First-principles data

PBEsol ΔSCF on r2SCAN+rVV10 geometries gives a W atom (in F5W; bonded to 5 F, and to Si of the surface) of the adsorbed product of the step Si-H* + WF6 → Si-WF5* + HF on hydrogen-passivated Si₀.₅Ge₀.₅(100)-2×1 surface (one H on each dimer atom) (coverage 0.82 × 10¹⁴ cm⁻²) (remark: its lab check passed, but had no case like this; one random arrangement of the alloy; its calibration, in a metal, may not carry over; the product may have lower forms; less sure, as electrons probably drifted into a level that the hole pulls down; less sure for a transition metal in a compound) a BE(W 4f7/2) relative to E_vac of the surface prior to adsorption (single-line experimental calibration) of 39.58 eV.

PBEsol on HSE06 geometries gives Zr-site La neighboring an interstitial H atom in baddeleyite (zirconium oxide) (charge -1, spin 1/2, about C1 symmetry, nucleus: Zr with 7 O at 2.14 to 2.23 Å and 1 H at 2.37 Å, with the most spin) (remark: hardly checked against measurements for such a metal; this charge is never the stable one; the orbital term is left out, and may be large; the isotropic part lacks core polarization) a b(⁹¹Zr) (axial hf coupling, A∥ = a + 2b) of -10.1 MHz.

PBEsol ΔSCF on r2SCAN+rVV10 geometries predicts that a surface Ru atom (bonded to 9 Ru, and to Cl of the adsorbate; level with the adsorbate-free surface's top heavy atom; one of 7 alike) beside reacted WCl6 (split into Cl4W (on Ru) and 2 × Cl (on Ru)) on adsorbate-free Ru(0001) (coverage 0.99 × 10¹⁴ cm⁻²) (remark: its lab check passed, but had no case like this; other products may be lower) has an EB(Ru 3d5/2) (EF = 0, calibrated to one experimental line) of 279.76 eV and a binding energy offset of the ruthenium 3d5/2 photoemission peak from the substrate's own peak of -0.23 eV.

r²SCAN predicts that an interstitial Mn atom in hexagonal tantalum mononitride (P6̄m2) (remark: not checked against measurements) has a heat of solution of Mn from bulk manganese of 8.13 eV.

HSE06 on r2SCAN+rVV10 geometries gives antipolar orthorhombic Pbca HfO₂ with an yttrium cation fraction of 6.25% and a compensating oxygen-vacancy concentration of 1.56% of O sites (film constrained in plane to the (111) net of the polar phase, biaxially strained by +1%, own lowest-energy orientation, alloy modeled by one Hf₃₀Y₂O₆₃ SQS) (remark: not checked against measurements) an energy difference from the polar Pca2_1 film, E − E_film(Pca2_1) of -8.2 meV per formula unit.

ωB97X-D3(BJ) gives the gas-phase protolysis NiCp(NO) + HCl → NiCl(NO) + CpH (remark: spin-contaminated) an activation entropy at 298 K and 1 bar relative to the separated reactants on the singlet surface of -110.9 J/(mol K) and a vibrational zero-point component of Δ‡H on the singlet PES referenced to the separated reactants of -2.5 kJ/mol.

PBEsol on HSE06 geometries predicts that Hf-site Al neighboring Hf-site Y in monoclinic hafnium dioxide (P2₁/c) (charge -1, spin 1/2, about C1 symmetry, nucleus: Y with 7 O at 2.14 to 2.53 Å, part of the defect, 2.53 Å from the atom with the most spin) (remark: this charge is never the stable one; the isotropic part lacks core polarization) has a ⁸⁹Y Fermi contact coupling a_iso of -9.51 MHz and an anisotropic ⁸⁹Y hyperfine parameter b (A∥ = a + 2b) of -2.20 MHz.

r2SCAN+rVV10 predicts that the reaction InCl3(g) → InCl2* + Cl* (dissociative adsorption) at neighbouring atoms of two dimers in one row (bare Si and bare Si) on otherwise hydrogen-terminated Si(001) 2x1 surface (A = 2.36 nm² per surface cell) has a r(In-Si), bond formed, in the product geometry of 2.56 angstrom and a r(Cl-Si), bond formed, in the product geometry of 2.13 angstrom.

BEEF-vdW on rev-vdW-DF2 geometries predicts that an ordered monolayer of the thiol C10H5F17S (R-SH → RS* + ½ H2, R = 1H,1H,2H,2H-perfluorodecyl) on bare Rh(111) substrate (2.3 molecules per square nanometre, with 1 in the computational cell) (remark: this kind of calculation missed its lab check; such changes were mostly too negative) has a work function shift relative to the uncoated surface of -0.09 eV.

binary-encounter-Bethe (BEB) theory on G0W0 levels//ωB97X-D3(BJ) gives gaseous TaCl5(NCMe) (name: (acetonitrile)pentachlorotantalum) (remark: not checked against measurements) a peak value of the total electron ionisation cross-section Q_ion of 28.9 Å² and an electron energy at the ionization cross section maximum of 69 eV.

r2SCAN+rVV10 gives the etch step CCl4(g) → CCl3 (on 2 Al) + Cl (on 1 Al), where the CCl3 is held only through its Cl, with no bond from its C to the surface (CCl4 breaking its C-Cl bond) on bare AlN(10-10) (0.93 nm² cell) a zero-point energy correction to the barrier relative to the adsorbed reactant of -0.02 eV, a ZPE(TS) − ZPE(separated reactants) of -0.01 eV and a vibrational zero-point correction to ΔE_ads of the unreacted molecule of 0.01 eV.

rev-vdW-DF2 predicts that the band of the rock of CH3 bonded to N (the 2nd highest in wavenumber of 3 such; 3 modes per cell) at the reacting site after the step O-H* + HfCp(NMe2)3 → O-Hf(NMe2)3* + CpH on (101)-oriented alpha-cristobalite SiO₂ with 4.9 Q3 Si-OH surface sites per nm² (in-plane cell area of 1.6 nm²) (remark: not checked against measurements; the product may have lower forms) has an infrared intensity per cell for polarization perpendicular to the surface of 3.9 km/mol.

DD-r2SCAN predicts that Hf-site Ag in ordered Hf₀.₅Zr₀.₅O₂ (Pc) (spin magnetic moments of 1 and 0 μB in charge states -2 and -3, respectively) (remark: the host also self-traps holes; such values missed their lab check) has an Eem for hole capture at q = -3 (vertical, if radiative) of 2.09 eV and a vertical photoionization energy for hole emission from charge state -2 of 4.28 eV.

PBEsol on HSE06 geometries predicts that an O vacancy (charge 0; 2.8 Å into the amorphous Si2N2O from the interface; nearest its centre are Si at 1.3 Å, Si at 1.4 Å and O at 2.3 Å) in a stack of Si₂N₂O/Si(001) (remark: atoms' shifts narrowly missed their lab check; one small model of the interface) has a defect-induced initial-state N 1s binding-energy shift for one atom 3.4 Å from the defect center (higher-valued of 2 site types at that distance) of 0.04 eV, a defect-induced initial-state ΔEB(O 1s) for one atom at a distance of 3.4 Å from the defect center of 0.00 eV and a defect-induced initial-state ΔEB(Si 2p) for one atom at a distance of 3.5 Å from the defect center of -0.02 eV.

PBEsol on HSE06 geometries predicts that a substitutional B impurity neighboring a substitutional Ge impurity in diamond (carbon) (charge 0, spin 1/2, about C3v symmetry, nucleus: C with 4 C at 1.52 to 1.55 Å, 5.35 Å from the atom with the most spin, mean of 3 alike) has an A_iso(¹³C) of 2.88 MHz, a dipolar ¹³C hyperfine coupling constant T (A∥ = a_iso + 2T) of 1.07 MHz and an atomic spin population (Voronoi partitioning) of 0.007 electrons.

ωB97X-D3(BJ) predicts that gaseous MnCp(C2Me2)(CO)⁺ (doublet, cation of: (2-butyne)(carbonyl)(cyclopentadienyl)manganese) (remark: a ground state's spin is unsure) has a shortest Mn–C bond length (central atom to ligand) of 1.854 angstrom, a longest centre–ligand distance r_max(Mn–C) of 2.157 angstrom, a C-Mn-C2Me2 angle of 99 degrees, an angle between the Mn–C bond and the Mn–Cp centroid vector of 119 ° and a C2Me2-Mn-Cp angle of 142 degrees.

LAK with a full core hole on r2SCAN geometries gives an O atom (neighbours Ga at 1.93 Å (which has 4 O), Ga at 1.97 Å (4 O), Zn at 2.05 Å (4 O), Ga at 2.08 Å (4 O); 2.69 Å from the defect) at an O vacancy (charge +2; the missing O was bonded to 2 Ga and 2 Zn; nearest metals Ga at 2.1 Å, Zn at 2.4 Å, Zn at 2.8 Å, Ga at 3.0 Å and Zn at 3.4 Å) in amorphous Ga-Zn oxide (Ga:Zn = 1:2) (1 eV broadening, energy scale calibrated to ZnO's measured peak) (remark: such values missed their lab check; a learned potential made the glass; includes a lasting rearrangement of the glass) an O K-edge XANES onset energy at σ = 0.25 Mb of 532.95 eV, an O K-edge XAS centroid (528–548 eV) of 538.46 eV, a location of the 1st of 3 maxima in the O K-edge absorption cross-section of 534.7 eV, an energy of the 2nd of 3 maxima in the oxygen K-edge X-ray absorption spectrum of 537.2 eV and a photon energy at the 3rd of 3 O K-edge absorption maxima of 545.8 eV.

r²SCAN predicts that O-vacancy defect near the interface of an amorphous La₂O₃ film on amorphous HfO₂ (5.8 Å deep in the a-La₂O₃ layer measured from interface 2, bonded to 4 La) (remark: one site in one model; shallow levels aren't counted; includes a wider rearrangement of the stack; a lower structure may be missing) has a stable charge state at the a-La₂O₃ VBM of 2 e and a q at EF = E_CBM of amorphous La₂O₃ of 0.00 e.

r2SCAN+rVV10 with PBEsol's Born charges and ε∞ gives perovskite-phase SrZrO₃ with Sn occupying 2 of the Zr sites in 8 formula units (single quasirandom supercell, lattice fixed at its zero-stress parameters, P21/m phase, a ≤ b ≤ c in pseudocubic notation, single-domain state at 0 K) (remark: this method missed its lab check) a lowest principal static dielectric constant of 24.6, an intermediate principal static dielectric constant of 28.5 and a static relative permittivity εr (maximum principal value) of 30.1.

r²SCAN predicts that P42/nmc-phase ZrO₂ whose cation sites are 6.25% Nd and whose O sites are 1.56% vacant, the vacancies compensating the dopant (film constrained in plane to the (111) net of the polar phase, biaxially strained by +2%, own lowest-energy orientation, alloy modeled by one Zr₃₀Nd₂O₆₃ SQS) (remark: not checked against measurements; the tetragonal cell is distorted, and is tetragonal only on average; 4f levels left out) has a computed Eg (counting any defect levels) of 4.33 eV.

HSE06 gives Hf on Al's site next to interstitial O in α-Al2O3 (R-3c) (in its lowest form at each charge) (remark: not checked against measurements) a lowest principal value of the elastic dipole tensor for q = -1, EF = E_VBM (positive = expansive) of 18.4 eV, a median eigenvalue of Pij for q = -1 and EF = Ev (positive = lattice expansion) of 32.5 eV and a P1 in the -1 charge state for EF = Ev (elastic dipole principal values ordered P1 ≥ P2 ≥ P3, positive for dilatation of the crystal) of 38.0 eV.

PBEsol ΔSCF on r2SCAN+rVV10 geometries gives a surface Ti atom (bonded to H and 5 N; level with the adsorbate-free surface's top heavy atom) beside the adsorbed product of the step NH3 → NH2* + H* (NH3 dissociates at a bond to H) on bare TiN(100) (coverage 0.86 per nm²) (remark: its lab check passed, but had no case like this; the program warned about the relaxation's electronic state; the product may have lower forms) a binding energy offset of the titanium 2p3/2 photoemission peak from the substrate's own peak of 0.10 eV.

optB88-vdW//rev-vdW-DF2 predicts that atomic Si adsorbed on Si-terminated C54-TiSi2(111) precovered with 8.8 Si per nm² (in-plane cell area 1.82 nm²) (remark: the same calculation in rev-vdW-DF2 missed its lab check on clean surfaces; the search may have missed a lower arrangement of the layer) has an E_form using SiH₄ gas and H₂ gas as references of 0.03 eV.

r²SCAN predicts that BAs (F-43m) with Be on 3.12% of the B sites (1.1×10²¹ cm⁻³) (periodic array of neutral dopants, at the undoped r2SCAN lattice, no spin-orbit coupling) (remark: not checked against measurements) has a hole–dopant scattering potential (rms matrix element × cell volume) for states 0.66 Å⁻¹ apart and 0.48 eV from the band edge of 56 eV Å³.